tetragonal PdNi2Ge2Si (space group P4mm), neutral germanium monovacancy (V_Ge) (next to 4 Ni, 4 Pd and 1 Si), 24-atom cell, μi = μi(pure element); DFT (LDA) (remark: doubtful: it includes the strain energy of another functional's geometry); defect formation enthalpy ΔHf: 0.48 eV
monoclinic CaPb2O2Cl2 (space group C2/m); rVV10 (remark: without LO-TO splitting); highest Γ-point phonon frequency: 432 cm^-1
orthorhombic ordered Cd0.5Zn0.5Se (space group Pmn2_1), (100) slab, 6.2 Å thick film; optPBE-vdW; specific surface energy: 0.38 J/m2
tetragonal Li2AuSn2 (space group I4_1/amd), (001) slab, 9.8 Å thick film; DFT-PBEsol; E_vac − EF: 3.91 eV
KTlS (space group P21/m); vdW-DF3-opt1 (remark: doubtful: it includes the strain energy of another functional's geometry); enthalpy of formation: -0.83 eV/atom
tetragonal BaMnFeP2 (space group I-4m2); DFT-PBEsol; transverse elastic wave velocity in the polycrystal: 2.842 km/s; Debye temperature derived from elastic moduli: 363.4 K
monoclinic ordered Hf0.5Zr0.5IBrCl (space group C2); MACE-MPA-0 (machine-learned potential) (remark: doubtful: it includes the strain energy of another functional's geometry); enthalpy of formation: -1.50 eV/atom
orthorhombic Ba3Ti2PbO9 (space group Amm2), neutral barium monovacancy (V_Ba) (site 2 of 2), 30 atoms per supercell; WC; M_tot per cell: 2 μB; largest atomic spin magnetic moment: 0.369 μB
MgZnS2 (space group Pmn21); DD-RSH-CAM; calculated width of the largest electronic gap close to EF: 4.752 eV; calculated highest occupied to lowest unoccupied eigenvalue gap: 4.752 eV
monoclinic ordered In0.375Ga0.5Al0.125Sb (space group Pm); DFT-r2SCAN; cell length a: 7.726 Å; cell parameter along the b axis: 4.449 Å; c-axis length: 14.76 Å
orthorhombic SrLaAg10 (space group Pmmm), substitutional gold on the silver site (Au_Ag) (site 2 of 5), 1 of 20 replaced; DFT-PBEsol; N(E) within ~0.4 eV of EF: 0.496 states/eV per atom
monoclinic ordered Hf0.75Ti0.25Se1.5Te0.5 (space group P2/m), substitutional antimony on the selenium site (Sb_Se) (next to 3 Hf), 1 of 24 replaced; r2SCAN+D3(BJ); N(E) within ~0.4 eV of EF: 0.297 states/eV per atom
stannite-type Cu2HgGeTe4, (100) slab, 12.3 Å thick film; HSEsol+SOC; CBM depth below vacuum: 4.63 eV
Zn4SSePoTe (space group I-4); DFT-r2SCAN; mean atomic volume: 25.3 Å3/atom
cubic Mn (space group I-43m), vanadium substitutional (site 1 of 4), 1 of 29 replaced; DFT-PBEsol; cell length a: 8.489 Å; mean distance between the dopant and its 16 nearest neighbours: 2.646 Å; change in average atomic volume: 0.084 %
hexagonal Li2IrSi3 (space group P6_3/mmc); BLYP (remark: doubtful: it includes the strain energy of another functional's geometry); enthalpy of formation: -0.38 eV/atom
cubic Li2PdSb (space group F-43m), neutral lithium-on-antimony antisite defect (Li_Sb), 32-atom cell, μi = μi(pure element); DFT-PBEsol; defect formation enthalpy ΔHf: 1.64 eV
monoclinic InGa2P3 (space group C2), (100) slab, 5.9 Å thick film; DFT-HSE06; VBM depth below vacuum: 5.66 eV
RhPt2B (space group Pmmn), (100) surface, 4.2 Å film; DFT-r2SCAN; mean nearest-neighbour (NN) spacing: 2.044 Å; z_max − z_min of the slab's atomic positions: 2.756 Å; shortest nearest-neighbor distance: 1.845 Å
AgIn2 (space group Fm-3m), neutral In-on-Ag antisite, 24-atom cell; MS-PBEl (remark: doubtful); N(E) within ~0.4 eV of EF: 0.376 states/eV per atom
NbNi4Al5 (space group P4/mmm), neutral Nb vacancy, 40-atom cell, from the pure elements; DFT-PBEsol; defect formation enthalpy ΔHf: 1.78 eV
tetragonal Ir3InAl2 (space group P4/mmm), neutral iridium monovacancy (V_Ir) (8-fold site), 24 atoms per supercell; r2SCAN+SOC; N(E) within ~0.4 eV of EF: 0.270 states/eV per atom
trigonal In2AlPSb2 (space group P3m1), substitutional cadmium on the indium site (Cd_In) (site 3 of 4), 1 of 16 replaced; DFT-HSE06; calculated highest occupied to lowest unoccupied eigenvalue gap: 0.000 eV
tetragonal TaPd (space group P4/mmm); r2SCAN-L (remark: doubtful: it includes the strain energy of another functional's geometry); enthalpy of formation: -0.22 eV/atom